Calculated properties

| formula | space group | case | theory | remark | isotropic ²⁷Al HFCC [MHz] | ²⁷Al anisotropic hyperfine constant b (A∥ = a + 2b) [MHz] |
|---|---|---|---|---|---|---|
| wurtzite AlN | P63mc | interstitial H next to interstitial N, charge -1, spin 1/2, about Cs symmetry, nucleus: Al with 5 N at 1.93 to 2.00 Å, 1.93 Å from the atom with the most spin | DD-PBE0 on HSE06 geometries | this charge is never the stable one; the isotropic part lacks core polarization | -4.84 | 5.47 |